monoclinic hafnium(IV) oxide in P2<sub>1</sub>/c, lutetium–niobium complex (LuHf–NbHf), charge +1, spin 1/2, about C1 symmetry, nucleus: Hf with 7 O at 2.03 to 2.29 Å, 2.14 Å from the atom with the most spin / DD-PBE0 on HSE06 geometries / N↑ − N↓ in the atom's Voronoi cell -0.014 electrons
pristine Al(111) slab, band of the bend of CH bonded to two C (mixed with the C-C stretch of CH bonded to two C; the 4th highest in wavenumber of 6 such; one mode per cell) at the reacting site after the step RuCp2 → Ru(C5H5)* + C5H5*, cell area 1.1 nm² / r2SCAN+rVV10 (remark: not checked against measurements; the product may have lower forms) / integrated IR absorption intensity per cell, polarised along the surface normal 0.1 km/mol
a single Ag adatom on hydroxylated α-Al2O3(0001), with 15.3 bridging OH per nm² / r2SCAN+rVV10 (remark: this method missed its lab check on barriers) / E<sub>d</sub> (hopping, easiest direction) 0.185 eV / activation energy for surface diffusion by hopping, second-lowest-barrier direction 0.376 eV
β-Si3N4(0001) with 6.0 NH2 and 6.0 NH per nm², etch step (*N)2SiF2 + HCl(g) + NH3(g) → (*N)SiClF2 + *NH + NH3(g) (HCl breaking the Si-N back bond, with NH3 as the proton's relay; once the site has reacted with 1 HF; the site also has a dative bond to *NH2), 1.50 nm² cell / r2SCAN+rVV10 (remark: other bonds change too) / d(Si–Cl) of the new bond in the product 2.06 Å / d(N–H) of the new bond in the product 1.02 Å